Calculated properties

LiLaTe2 (R-3m) by SevenNet-l3i5 (machine-learned potential) → elastic modulus C$_{44}$ 5.49 GPa, VRH Poisson's ratio 0.375, polycrystalline longitudinal sound velocity 2.706 km/s, polycrystalline transverse sound velocity 1.209 km/s, Θ$_D$ (elastic) 129.0 K
CdB$_2$O$_4$ (Cccm), under uniaxial strain of +1.6% in the [100] direction, other dimensions fixed by DFT-r2SCAN → average nearest-neighbor distance 1.614 angstrom, shortest bond length from B to its first coordination sphere 1.472 angstrom, maximum first-shell bond length around boron 1.508 angstrom